Computed values

DFT-r2SCAN run on C49-titanium disilicide, point defect Ge_i (remark: with the framework broken) finished: Ge binding energy (one added atom) = -4.94 eV